Relaxed structures from a DFT study of these cases:
- an N vacancy with added 2 H near the interface of Al2O3 on GaN(0001)
- an N vacancy near the interface of Al2O3 on GaN(0001)

They can include metastable forms and reference structures, such as a clean host or a free molecule. Learned potentials proposed many of the starting structures, and made any amorphous part.

A periodic cell (Al52Ga75H6N74O79, charge -1), relaxed in HSE06:
286
Lattice="11.4785 0 0 -0.4415 11.47 0 -0.3313 -0.3754 23.6772" pbc="T T T"
N 8.75 2.451 0.093
N 2.5 4.04 0.087
N 0.818 10.126 0.064
N 6.542 0.191 0.238
N 0.328 1.737 0.206
N 10.845 4.867 0.151
N 4.863 6.249 0.213
N 7.003 8.602 0.194
N 3.919 9.374 0.204
N 1.724 7.083 0.272
N 10.106 7.898 0.321
N 9.178 10.921 0.28
Ga 7.306 3.672 0.573
Ga 5.142 1.48 0.674
Ga 2.155 2.225 0.702
Ga 4.308 4.491 0.749
Ga 8.31 0.736 0.844
Ga 10.454 3.065 0.774
Ga 1.174 5.282 0.798
Ga 6.761 6.777 0.844
Ga 3.554 7.554 0.812
Ga 5.691 9.839 0.824
Ga 2.564 10.638 0.762
Ga 10.979 11.375 0.801
Ga 9.397 6.147 0.894
Ga 0.391 8.39 0.862
Ga 8.72 9.125 0.893
N 7.405 3.779 2.607
N 5.194 1.467 2.669
N 2.12 2.226 2.679
N 10.508 3.007 2.728
N 4.309 4.513 2.723
N 1.233 5.287 2.747
N 2.558 10.648 2.727
N 10.967 11.405 2.749
N 8.297 0.723 2.776
N 9.648 6.063 2.848
N 6.528 6.834 2.825
N 3.452 7.582 2.761
N 0.38 8.365 2.797
N 8.744 9.127 2.827
N 5.661 9.885 2.772
Ga 3.442 0.964 3.346
Ga 8.727 2.524 3.348
Ga 5.653 3.249 3.309
Ga 6.516 0.211 3.365
Ga 0.358 1.729 3.357
Ga 2.555 4.002 3.356
Ga 10.956 4.782 3.402
Ga 7.854 5.541 3.364
Ga 4.772 6.296 3.369
Ga 1.691 7.066 3.396
Ga 10.083 7.849 3.423
Ga 6.973 8.609 3.426
Ga 3.887 9.374 3.372
Ga 0.813 10.146 3.412
Ga 9.192 10.918 3.404
N 6.529 0.203 5.32
N 3.434 0.958 5.309
N 0.356 1.714 5.32
N 8.745 2.495 5.315
N 5.659 3.245 5.282
N 2.549 4.001 5.323
N 7.859 5.53 5.328
N 4.763 6.305 5.332
N 3.879 9.373 5.331
N 10.959 4.764 5.361
N 1.676 7.059 5.351
N 10.077 7.84 5.373
N 6.982 8.618 5.374
N 0.796 10.13 5.358
N 9.196 10.908 5.355
Ga 5.199 1.471 5.941
Ga 4.326 4.514 5.922
Ga 6.54 6.815 5.945
Ga -0.077 -0.062 5.995
Ga 8.297 0.707 5.958
Ga 2.112 2.221 5.972
Ga 10.515 2.981 5.976
Ga 7.415 3.757 5.953
Ga 1.239 5.277 5.993
Ga 9.622 6.043 5.964
Ga 3.443 7.583 5.957
Ga 0.362 8.341 5.996
Ga 8.758 9.12 5.989
Ga 5.645 9.892 5.964
Ga 2.559 10.648 5.975
N 8.302 0.685 7.915
N 5.185 1.464 7.893
N 2.105 2.212 7.936
N 10.527 2.962 7.941
N 7.422 3.751 7.905
N 4.324 4.519 7.871
N 9.618 6.034 7.921
N 6.551 6.827 7.898
N 3.436 7.585 7.908
N 0.361 8.324 7.95
N 8.775 9.108 7.939
N 5.641 9.897 7.912
N 2.544 10.64 7.925
N -0.065 -0.082 7.952
N 1.229 5.271 7.967
Ga 8.746 2.466 8.539
Ga 5.644 3.245 8.503
Ga 2.583 3.989 8.541
Ga 4.78 6.31 8.485
Ga 6.986 8.629 8.517
Ga 3.874 9.374 8.539
Ga 6.521 0.215 8.554
Ga 3.433 0.943 8.577
Ga 0.358 1.682 8.627
Ga 10.914 4.76 8.576
Ga 7.852 5.541 8.554
Ga 1.689 7.067 8.579
Ga 10.076 7.8 8.584
Ga 0.8 10.096 8.611
Ga 9.203 10.896 8.581
N 5.64 3.259 10.429
N 4.792 6.325 10.409
N 6.996 8.676 10.45
N 6.496 0.255 10.504
N 3.407 0.93 10.532
N 8.75 2.466 10.474
N 2.611 3.982 10.502
N 7.822 5.54 10.519
N 10.079 7.759 10.539
N 3.864 9.379 10.477
N 9.226 10.895 10.529
N 0.354 1.642 10.623
N 10.885 4.75 10.553
N 1.709 7.034 10.563
N 0.809 10.023 10.573
Ga 7.399 3.726 11.049
Ga 1.233 5.22 11.001
Ga 10.484 2.935 11.141
Ga 4.388 4.563 11.069
Ga 6.521 6.878 11.068
Ga 3.502 7.592 11.085
Ga 8.781 9.115 11.09
Ga 5.638 9.93 11.069
Ga 8.29 0.684 11.167
Ga 5.154 1.525 11.163
Ga 2.133 2.218 11.196
Ga 2.548 10.614 11.195
Ga 9.542 6.026 11.271
Ga 0.348 8.239 11.25
Ga -0.5 11.274 11.294
H 8.332 0.655 12.707
O 1.108 5.022 12.83
O 6.597 7.393 12.831
O 4.795 1.93 12.936
O 7.32 3.357 12.867
O 4.785 4.777 12.912
O 3.899 7.506 12.884
O 9.086 8.957 12.917
O 5.328 9.999 12.882
O 1.851 2.449 13.034
O 10.406 2.993 13.077
O 9.041 6.13 13.131
O -0.239 10.701 13.088
O 2.558 10.804 13.072
O 0.234 7.839 13.156
Al 5.609 3.293 13.742
Al 8.155 7.669 13.663
Al 0.525 3.58 13.784
Al 5.306 8.388 13.812
Al 8.727 2.884 13.88
Al 4.048 6.07 13.913
Al 0.848 6.367 13.937
Al 4.15 10.895 13.953
Al 10.582 9.19 14.065
Al 1.144 11.111 14.298
Al 2.864 2.369 14.512
O 2.443 6.191 14.747
O 8.676 1.315 14.753
O -0.273 5.212 14.819
O 6.979 8.615 14.85
Al 9.342 5.725 14.915
O 5.562 0.456 15.004
O 4.132 3.577 14.972
O 4.261 9.418 14.983
O 5.095 6.866 15.056
O 9.647 7.618 15.09
O 3.081 0.691 15.162
O 0.445 0.758 15.184
O 6.667 2.946 15.216
O 8.965 4.014 15.16
O 0.719 9.597 15.217
O 9.458 10.238 15.204
O 1.375 3.117 15.343
Al 10.169 0.49 15.367
Al 7.046 1.151 15.6
O 7.525 5.929 15.668
Al 7.984 9.624 15.932
Al 6.511 7.317 16.132
Al 7.454 4.202 16.284
Al 4.533 0.808 16.489
Al 2.437 6.474 16.501
Al 0.637 1.978 16.631
Al -0.136 5.063 16.623
O 7.281 11.074 16.553
Al 4.333 3.927 16.71
Al 4.086 9.14 16.675
O 10.35 1.445 16.828
O 2.602 8.199 16.831
O 9.744 5.812 16.914
O 0.75 6.519 16.86
Al 0.982 9.059 16.875
Al 9.631 7.599 17.015
O 7.983 8.263 17.07
O 6.166 1.394 17.215
O 3.782 2.316 17.197
O 5.909 4.464 17.35
O 3.205 5.166 17.38
O 5.343 8.045 17.362
O 10.764 8.907 17.405
O 0.021 3.558 17.501
O 3.997 10.74 17.46
O 8.531 3.797 17.741
Al 9.568 2.435 18.022
Al 7.159 0.308 18.088
O 1.528 1.396 18.116
O 1.545 9.838 18.452
Al 9.076 5.358 18.635
O 8.508 1.157 18.741
Al 3.213 2.273 18.878
O 9.714 7.2 18.944
Al 5.065 7.662 19.089
Al 10.284 9.306 19.09
Al 1.536 -0.041 19.198
Al 5.821 4.577 19.195
O 4.624 5.991 19.349
O 5.93 10.72 19.262
O -0.633 11.025 19.276
Al 0.293 3.488 19.408
O 2.11 3.673 19.364
O 10.703 4.97 19.418
Al 2.932 5.305 19.416
O 3.736 8.815 19.397
O 8.687 10.086 19.378
Al 4.098 10.64 19.369
O 10.57 2.19 19.495
O 4.731 3.153 19.54
O 1.683 6.634 19.456
O 3.37 0.573 19.574
O 7.511 5.231 19.562
Al 9.859 0.487 19.69
Al 1.937 8.443 19.653
Al -0.188 6.663 19.802
Al 7.129 9.595 19.906
O 6.521 7.994 19.953
O 0.105 8.488 20.041
O 1.553 -0.256 21.134
O 5.769 4.576 21.223
O 6.701 1.977 21.327
O 0.526 3.666 21.333
O 3.139 5.132 21.327
O 3.954 10.637 21.325
O 9.301 0.613 21.406
Al 5.198 2.846 21.438
Al 7.557 5.14 21.389
O 3.375 2.271 21.55
O 8.963 3.865 21.489
O 2.015 8.692 21.467
O 10.894 6.326 21.559
Al 3.139 0.459 21.681
O 8.237 6.846 21.678
O 4.752 7.683 21.697
O 7.291 9.631 21.658
O 10.092 9.287 21.764
Al 0.482 9.632 21.795
Al 8.317 2.142 21.877
Al 2.248 3.677 21.869
Al 10.58 4.555 21.941
Al 6.661 7.88 21.941
Al 4.667 5.885 21.999
Al 3.649 9.016 22.021
Al 8.767 10.45 22.138
Al 9.75 7.531 22.173
H 6.367 6.237 22.413
H 6.245 -0.212 22.896
H -0.03 1.339 22.865
H 1.375 6.737 22.931
H 7.272 4.357 23.03
N 5.2 2.842 23.636
N 3.077 0.52 23.661

A periodic cell (Al52Ga75H6N74O79, charge -1), relaxed in HSE06:
286
Lattice="11.4785 0 0 -0.4415 11.47 0 -0.3313 -0.3754 23.6772" pbc="T T T"
N 8.68 2.591 0.137
N 2.53 3.998 0.066
N 11.02 4.782 0.121
N 4.72 6.246 0.146
N 0.837 10.149 0.074
N 6.555 0.156 0.246
N 0.319 1.714 0.208
N 7.013 8.456 0.218
N 3.929 9.376 0.199
N 1.7 7.085 0.266
N 10.144 7.948 0.294
N 9.147 10.938 0.3
Ga 5.178 1.484 0.667
Ga 2.156 2.202 0.696
Ga 4.309 4.46 0.725
Ga 8.289 0.808 0.849
Ga 10.453 3.044 0.776
Ga 7.235 3.954 0.751
Ga 1.271 5.252 0.795
Ga 9.75 6.108 0.752
Ga 6.561 6.543 0.813
Ga 3.513 7.57 0.796
Ga 5.72 9.781 0.823
Ga 2.588 10.65 0.765
Ga 10.964 11.364 0.809
Ga 0.416 8.422 0.861
Ga 8.7 9.105 0.889
N 5.192 1.45 2.67
N 2.119 2.21 2.676
N 10.504 2.987 2.731
N 4.311 4.493 2.712
N 1.239 5.276 2.744
N 9.616 6.037 2.701
N 2.559 10.633 2.728
N 8.298 0.71 2.782
N 7.396 3.722 2.761
N 6.522 6.805 2.804
N 3.451 7.57 2.751
N 0.378 8.35 2.792
N 8.739 9.107 2.819
N 5.664 9.864 2.768
N 10.964 11.389 2.754
Ga 3.444 0.949 3.345
Ga 6.518 0.194 3.361
Ga 0.36 1.715 3.358
Ga 8.731 2.493 3.389
Ga 5.636 3.22 3.352
Ga 2.558 3.984 3.357
Ga 10.946 4.766 3.37
Ga 7.841 5.511 3.356
Ga 4.764 6.276 3.369
Ga 1.694 7.054 3.392
Ga 10.071 7.822 3.381
Ga 6.967 8.576 3.407
Ga 3.889 9.359 3.368
Ga 0.811 10.133 3.412
Ga 9.186 10.9 3.395
N 6.527 0.189 5.32
N 3.433 0.943 5.309
N 0.357 1.702 5.321
N 8.754 2.472 5.348
N 5.643 3.228 5.316
N 2.545 3.988 5.322
N 10.95 4.76 5.331
N 7.868 5.526 5.321
N 4.761 6.291 5.329
N 1.676 7.048 5.345
N 10.075 7.811 5.336
N 3.878 9.36 5.327
N 9.195 10.889 5.35
N 6.98 8.6 5.36
N 0.795 10.116 5.356
Ga 7.415 3.746 5.944
Ga 4.318 4.504 5.934
Ga 6.541 6.801 5.939
Ga -0.08 -0.074 5.991
Ga 8.297 0.685 5.965
Ga 5.196 1.45 5.953
Ga 2.113 2.206 5.972
Ga 10.52 2.973 5.976
Ga 1.232 5.266 5.98
Ga 9.621 6.031 5.967
Ga 3.442 7.572 5.954
Ga 0.355 8.326 5.981
Ga 8.757 9.098 5.97
Ga 5.646 9.876 5.957
Ga 2.558 10.634 5.973
N -0.065 -0.091 7.949
N 8.302 0.671 7.92
N 5.185 1.45 7.901
N 2.106 2.202 7.936
N 10.531 2.958 7.94
N 7.422 3.744 7.901
N 4.319 4.513 7.878
N 9.619 6.024 7.918
N 6.551 6.816 7.893
N 3.435 7.577 7.905
N 0.357 8.315 7.937
N 8.777 9.093 7.924
N 5.641 9.885 7.908
N 2.544 10.631 7.924
N 1.225 5.262 7.957
Ga 8.747 2.458 8.531
Ga 5.644 3.236 8.499
Ga 2.579 3.981 8.54
Ga 4.779 6.303 8.484
Ga 6.988 8.618 8.508
Ga 3.875 9.366 8.537
Ga 6.521 0.203 8.557
Ga 3.432 0.933 8.58
Ga 0.359 1.673 8.625
Ga 10.915 4.752 8.577
Ga 7.852 5.531 8.551
Ga 1.687 7.058 8.57
Ga 10.077 7.791 8.58
Ga 0.8 10.086 8.605
Ga 9.204 10.882 8.574
N 5.64 3.255 10.426
N 4.793 6.321 10.408
N 6.998 8.67 10.442
N 6.497 0.249 10.506
N 3.407 0.926 10.535
N 8.751 2.46 10.468
N 2.61 3.977 10.501
N 7.824 5.535 10.515
N 10.08 7.754 10.534
N 3.864 9.375 10.476
N 9.228 10.887 10.522
N 0.355 1.637 10.622
N 10.886 4.747 10.552
N 1.709 7.03 10.554
N 0.811 10.018 10.569
Ga 7.4 3.72 11.042
Ga 1.235 5.218 10.997
Ga 10.484 2.93 11.136
Ga 4.388 4.558 11.065
Ga 6.522 6.873 11.064
Ga 3.502 7.586 11.081
Ga 8.783 9.109 11.084
Ga 5.64 9.922 11.063
Ga 8.293 0.678 11.161
Ga 5.155 1.522 11.163
Ga 2.133 2.215 11.199
Ga 0.35 8.236 11.245
Ga 2.548 10.61 11.197
Ga 9.543 6.023 11.269
Ga -0.499 11.27 11.288
H 8.345 0.65 12.701
O 1.12 5.029 12.827
O 6.599 7.391 12.826
O 4.798 1.937 12.933
O 7.32 3.36 12.862
O 4.782 4.777 12.909
O 3.895 7.5 12.881
O 9.088 8.959 12.911
O 5.333 9.99 12.877
O 1.848 2.456 13.038
O 10.405 2.998 13.071
O 9.043 6.134 13.128
O -0.236 10.705 13.083
O 2.563 10.816 13.078
O 0.24 7.847 13.152
Al 5.608 3.299 13.738
Al 8.156 7.673 13.659
Al 0.521 3.59 13.78
Al 5.307 8.379 13.808
Al 8.727 2.888 13.873
Al 4.044 6.065 13.914
Al 0.854 6.374 13.931
Al 4.161 10.884 13.945
Al 10.581 9.198 14.061
Al 1.142 11.13 14.295
Al 2.854 2.389 14.521
O 8.666 1.321 14.746
O -0.272 5.218 14.803
O 2.441 6.199 14.755
O 6.979 8.618 14.845
Al 9.344 5.731 14.912
O 5.55 0.458 15
O 4.126 3.594 14.978
O 5.099 6.863 15.049
O 4.26 9.412 14.977
O 9.657 7.628 15.084
O 3.063 0.718 15.181
O 0.433 0.776 15.171
O 6.66 2.955 15.213
O 8.967 4.016 15.154
O 0.717 9.62 15.218
O 9.453 10.246 15.197
O 1.364 3.137 15.347
Al 10.159 0.498 15.362
Al 7.037 1.156 15.592
O 7.527 5.934 15.658
Al 7.981 9.629 15.929
Al 6.513 7.32 16.129
Al 7.458 4.208 16.277
Al 4.521 0.82 16.488
Al 2.431 6.488 16.509
O 7.276 11.08 16.549
Al 0.631 1.978 16.628
Al -0.133 5.052 16.603
Al 4.343 3.944 16.717
Al 4.077 9.145 16.669
O 10.343 1.446 16.825
O 2.582 8.217 16.83
O 9.748 5.811 16.887
O 0.75 6.495 16.878
Al 0.977 9.103 16.881
Al 9.642 7.606 17.012
O 7.986 8.264 17.062
O 6.162 1.405 17.205
O 3.795 2.337 17.217
O 5.921 4.479 17.353
O 3.232 5.199 17.396
O 5.329 8.04 17.351
O 10.76 8.933 17.407
O 0.005 3.556 17.499
O 3.987 10.744 17.451
O 8.529 3.803 17.739
Al 9.568 2.44 18.022
Al 7.157 0.326 18.083
O 1.519 1.405 18.111
O 1.533 9.859 18.465
Al 9.092 5.369 18.606
O 8.508 1.164 18.742
Al 3.252 2.296 18.905
O 9.73 7.188 18.907
Al 5.057 7.677 19.08
Al 10.283 9.339 19.096
Al 1.533 -0.013 19.204
Al 5.857 4.591 19.199
O 2.122 3.679 19.342
O 5.918 10.753 19.257
O -0.64 11.053 19.295
Al 0.303 3.485 19.394
O 10.695 4.962 19.429
Al 2.945 5.31 19.404
O 4.655 5.998 19.395
O 3.721 8.819 19.392
O 8.683 10.106 19.419
Al 4.092 10.648 19.362
O 10.56 2.207 19.502
O 7.527 5.292 19.537
O 1.688 6.641 19.464
O 3.379 0.588 19.566
O 4.759 3.199 19.572
Al 9.85 0.515 19.72
Al 1.921 8.454 19.658
Al -0.19 6.662 19.791
O 6.484 8.062 19.946
Al 7.111 9.646 19.934
O 0.086 8.487 20.042
O 1.564 -0.223 21.137
O 6.69 1.935 21.321
O 0.536 3.661 21.303
O 5.875 4.58 21.316
O 3.149 5.109 21.296
O 3.956 10.635 21.315
O 9.29 0.664 21.441
Al 7.631 5.334 21.351
O 3.397 2.273 21.536
Al 5.234 2.858 21.493
O 8.891 3.927 21.539
O 8.26 7.073 21.505
O 2.006 8.713 21.468
O 10.871 6.33 21.555
Al 3.16 0.468 21.682
O 4.763 7.685 21.706
O 7.249 9.696 21.694
Al 2.257 3.662 21.85
O 10.111 9.368 21.776
Al 0.491 9.681 21.813
Al 8.27 2.186 21.922
Al 10.585 4.547 21.916
Al 6.664 7.927 21.941
Al 4.653 5.883 21.959
Al 3.65 9.019 22.016
Al 9.771 7.601 22.138
Al 8.75 10.493 22.156
H 6.449 6.255 22.384
H 6.263 -0.24 22.904
H -0.04 1.317 22.867
H 1.351 6.734 22.925
H 8.388 5.512 23.239
N 5.24 2.846 23.63
N 3.099 0.522 23.658

A periodic cell (Al52Ga75H6N74O79, charge +2, net moment 1 μB), relaxed in HSE06:
286
Lattice="11.4785 0 0 -0.4415 11.47 0 -0.3313 -0.3754 23.6772" pbc="T T T"
N 0.78 10.08 0.037
N 8.752 2.462 0.127
N 2.581 3.989 0.085
N 11.006 4.748 0.073
N 0.358 1.672 0.202
N 4.668 6.277 0.176
N 6.941 8.549 0.176
N 3.9 9.382 0.18
N 6.544 0.184 0.267
H 7.334 5.616 0.348
N 1.649 7.066 0.252
N 9.994 7.769 0.327
N 9.146 10.869 0.306
N 5.74 3.26 0.388
Ga 2.172 2.19 0.733
Ga 2.534 10.639 0.742
Ga 5.165 1.428 0.821
Ga 10.514 2.997 0.774
Ga 4.306 4.509 0.839
Ga 1.257 5.231 0.79
Ga 3.421 7.609 0.827
Ga 0.311 8.354 0.845
Ga 5.653 9.846 0.85
Ga 10.962 11.329 0.813
Ga 8.311 0.722 0.887
Ga 7.564 3.779 0.931
Ga 9.703 5.92 0.91
Ga 6.381 6.851 0.884
Ga 8.669 9.063 0.926
N 2.126 2.212 2.692
N 10.518 2.982 2.728
N 1.237 5.268 2.736
N 2.542 10.64 2.707
N 10.957 11.384 2.749
N 8.295 0.713 2.806
N 5.19 1.446 2.756
N 7.436 3.761 2.831
N 4.316 4.509 2.77
N 9.642 6.035 2.828
N 6.514 6.816 2.801
N 3.432 7.581 2.762
N 0.352 8.345 2.773
N 8.72 9.101 2.836
N 5.648 9.873 2.78
Ga 6.524 0.19 3.424
Ga 3.425 0.939 3.393
Ga 0.366 1.702 3.377
Ga 8.772 2.482 3.448
Ga 5.644 3.231 3.404
Ga 2.549 3.986 3.395
Ga 10.969 4.745 3.433
Ga 7.859 5.553 3.442
Ga 4.741 6.297 3.422
Ga 1.667 7.054 3.405
Ga 10.07 7.835 3.434
Ga 3.865 9.375 3.392
Ga 0.801 10.124 3.414
Ga 9.188 10.896 3.424
Ga 6.954 8.603 3.456
N 3.428 0.949 5.336
N 0.357 1.705 5.329
N 5.65 3.24 5.342
N 2.545 3.997 5.342
N 1.666 7.054 5.347
N 3.87 9.373 5.336
N 6.529 0.195 5.355
N 8.758 2.479 5.378
N 10.956 4.758 5.369
N 7.857 5.547 5.366
N 4.758 6.308 5.352
N 10.07 7.83 5.368
N 6.97 8.611 5.381
N 0.792 10.12 5.352
N 9.192 10.896 5.362
Ga -0.079 -0.072 6.006
Ga 8.3 0.688 5.999
Ga 5.192 1.459 5.982
Ga 2.108 2.215 5.997
Ga 10.529 2.974 6.015
Ga 7.419 3.756 5.983
Ga 4.317 4.515 5.96
Ga 1.236 5.277 6.013
Ga 9.629 6.044 5.995
Ga 6.531 6.821 5.987
Ga 3.428 7.588 5.974
Ga 0.354 8.338 6.005
Ga 8.753 9.111 6.003
Ga 5.634 9.885 5.991
Ga 2.547 10.64 5.997
N 8.298 0.682 7.94
N 5.183 1.465 7.924
N 2.102 2.217 7.95
N 7.423 3.757 7.922
N 4.32 4.528 7.894
N 9.621 6.04 7.932
N 6.545 6.835 7.916
N 3.429 7.592 7.912
N 0.357 8.331 7.949
N 8.771 9.111 7.942
N 5.635 9.898 7.927
N 2.538 10.645 7.939
N -0.069 -0.078 7.955
N 10.532 2.969 7.962
N 1.229 5.278 7.974
Ga 8.748 2.468 8.544
Ga 5.644 3.254 8.514
Ga 4.772 6.322 8.499
Ga 6.985 8.636 8.53
Ga 6.519 0.213 8.573
Ga 3.424 0.948 8.586
Ga 0.356 1.682 8.636
Ga 2.578 3.995 8.554
Ga 10.916 4.77 8.592
Ga 7.853 5.551 8.559
Ga 1.683 7.075 8.586
Ga 10.075 7.809 8.591
Ga 3.868 9.378 8.551
Ga 0.792 10.101 8.617
Ga 9.204 10.897 8.594
N 5.642 3.273 10.445
N 4.788 6.342 10.415
N 6.489 0.26 10.527
N 3.398 0.953 10.549
N 8.752 2.473 10.472
N 2.612 3.991 10.513
N 7.824 5.556 10.509
N 10.08 7.781 10.535
N 6.998 8.687 10.454
N 3.86 9.39 10.485
N 9.224 10.912 10.536
N 0.351 1.654 10.631
N 10.888 4.771 10.559
N 1.706 7.049 10.562
N 0.804 10.046 10.575
Ga 7.417 3.747 11.021
Ga 1.235 5.238 11.002
Ga 5.15 1.536 11.113
Ga 10.483 2.956 11.125
Ga 4.388 4.587 11.065
Ga 6.523 6.886 11.063
Ga 3.495 7.603 11.089
Ga 8.782 9.131 11.088
Ga 5.638 9.924 11.072
Ga 8.293 0.696 11.173
Ga 2.106 2.241 11.184
Ga 0.348 8.265 11.238
Ga 2.543 10.623 11.185
Ga -0.065 -0.18 11.303
Ga 9.542 6.052 11.262
H 8.316 0.682 12.712
O 7.363 3.394 12.846
O 1.185 5.019 12.833
O 6.592 7.397 12.823
O 4.764 2.045 12.926
O 4.817 4.823 12.907
O 3.874 7.508 12.89
O 9.08 8.996 12.913
O 5.333 9.954 12.886
O 10.441 3.006 13.044
O 1.895 2.442 13.1
O 9.02 6.177 13.093
O 0.264 7.91 13.138
O -0.239 10.748 13.105
O 2.577 10.862 13.059
Al 8.148 7.699 13.645
Al 5.712 3.41 13.707
Al 8.783 2.892 13.848
Al 0.553 3.579 13.768
Al 5.316 8.345 13.802
Al 4.023 6.08 13.919
Al 0.876 6.417 13.876
Al 10.575 9.215 14.048
Al 4.155 10.782 13.951
Al 3.352 2.152 14.063
Al 1.138 11.182 14.3
O 8.698 1.33 14.73
O -0.327 5.438 14.715
O 2.432 6.211 14.775
O 6.977 8.622 14.85
O 5.556 0.447 14.923
O 4.143 3.534 14.906
Al 9.377 5.78 14.855
O 5.111 6.848 15.044
O 4.229 9.354 14.986
O 3.113 0.707 15.114
O 9.049 4.03 15.126
O 9.646 7.678 15.075
O 0.436 0.841 15.175
O 6.714 2.951 15.165
O 9.478 10.241 15.217
O 0.756 9.688 15.251
Al 10.163 0.486 15.354
Al 7.053 1.142 15.534
O 0.847 3.399 15.516
O 7.576 5.951 15.584
Al 8.003 9.609 15.931
Al 6.53 7.306 16.097
Al 7.535 4.218 16.187
Al 4.526 0.782 16.431
Al -0.089 4.793 16.419
Al 2.367 6.401 16.535
O 7.273 11.071 16.52
Al 0.504 1.977 16.63
Al 4.321 3.889 16.616
Al 4.031 9.084 16.666
O 10.29 1.321 16.892
O 9.782 5.776 16.888
O 2.52 8.149 16.887
Al 0.997 9.174 16.899
O 0.773 6.154 17.04
Al 9.667 7.564 16.964
O 6.139 1.393 17.142
O 5.914 4.555 17.114
O 8.008 8.239 17.073
O 3.779 2.296 17.159
O 5.339 8.041 17.341
O 3.276 5.136 17.393
O 10.815 8.85 17.435
O 3.941 10.717 17.423
O -0.227 3.46 17.662
O 8.486 3.773 17.721
Al 7.15 0.336 18.031
Al 9.588 2.438 18.049
O 1.464 1.344 18.092
Al 9.135 5.33 18.538
O 1.56 9.869 18.507
Al 2.996 2.199 18.695
O 8.453 1.18 18.779
Al 5.85 4.764 18.845
O 9.723 7.17 18.965
Al 5.072 7.708 19.055
Al 10.248 9.255 19.104
O 5.884 10.78 19.222
Al 1.48 -0.057 19.265
O 2.077 3.624 19.305
Al 2.936 5.262 19.314
O 4.655 6.039 19.349
Al 4.053 10.656 19.318
O 4.823 3.407 19.367
O 7.475 5.273 19.449
O 3.736 8.814 19.421
O 8.657 10.085 19.377
O -0.669 10.981 19.363
Al 0.235 3.443 19.452
O 1.683 6.605 19.508
O 3.361 0.642 19.582
O 10.519 2.136 19.612
O 10.603 4.903 19.61
Al 9.8 0.461 19.708
Al 1.933 8.415 19.654
Al -0.197 6.638 19.811
Al 7.079 9.683 19.889
O 6.493 8.074 19.968
O 0.1 8.487 20.087
Al 5.184 3.014 21.01
O 1.592 -0.264 21.166
O 3.122 5.062 21.242
Al 7.565 5.134 21.204
O 0.562 3.622 21.337
O 3.972 10.629 21.296
O 9.194 0.604 21.437
O 6.594 2.133 21.432
O 2.03 8.655 21.469
O 3.562 2.338 21.561
O 8.83 3.909 21.599
O 5.841 4.736 21.57
O 10.773 6.337 21.576
Al 3.21 0.479 21.675
O 7.211 9.713 21.664
Al 10.578 4.534 21.844
O 7.95 6.777 21.803
O 4.808 7.619 21.755
O 9.98 9.209 21.774
Al 0.461 9.576 21.763
Al 8.255 2.134 21.925
Al 2.275 3.631 21.875
Al 6.598 8.032 21.914
Al 4.483 5.874 21.998
Al 3.654 9.01 21.996
Al 9.585 7.474 22.179
Al 8.729 10.443 22.166
H 6.213 -0.205 22.925
H 0.016 1.281 22.86
H 1.31 6.73 22.912
H 5.609 2.771 23.078
N 3.132 0.541 23.664
